Calculated properties

compound & system & functional & smallest Wiberg bond order among the Mo–Cl bonds & maximum Mo–Cl bond order (Wiberg) & molybdenum–hydroxo Wiberg bond order (WBO) & lowest Mo–H2O bond order (Wiberg) & max. WBI(Mo–OH2) \\
\hline
[MoCl$_{3}$(OH)(H$_{2}$O)$_{2}$] in water & octahedral, triplet & ωB97M-V/SMD//B3LYP-D4 with no outer waters & 0.70 & 0.71 & 1.05 & 0.24 & 0.28 \\